Calculated properties

compound & symmetry & system & method & mean atomic volume [Å3/atom] \\
\hline
Cs$_{2}$CaTe$_{2}$ & #72 & - & optB88-vdW & 50.0 \\
TiSn3Se8 & P2/m & +3.6% uniaxial strain along [100] & rVV10 & 26.3 \\